Simulation summary

Compound & System & Functional & Remark & Result \\
\hline
interstitial oxygen near the interface between amorphous Al$_2$O$_3$ and the underlying amorphous In$_3$GaZn$_2$O$_8$ & a-Al$_2$O$_3$ side, 5.6 Å from interface 1, nearest neighbors 1 Al and 1 O (q = 0), 3 Al (q = -2) & HSE06 hybrid DFT & one site in one model; the defect moves or rebonds away from this site; its depth differs with its charge; this method missed its lab check & isotropic O-17 hyperfine coupling of the atom with the most spin (charge state -1) -55.3 MHz \\
P atom replacing Si at the coincident-lattice interface between tetragonal MoSi$_2$(110) and the (0001) face of Ti & 0.71 nm² of interface per solute atom, supercell with 4:9 surface cells, rotation angle 0.1°, in-plane strains in Ti of 2.8% and 2.5% & r2SCAN meta-GGA & not checked against measurements; an idealized interface, with no sites tried inside the Ti; a lower structure may exist; a lower, rearranged form isn't counted; the conductor would break within itself first & free-surface segregation energy from a substitutional site in bulk MoSi2 (negative if bound) (solute on the MoSi2 fracture surface) -0.38 eV \\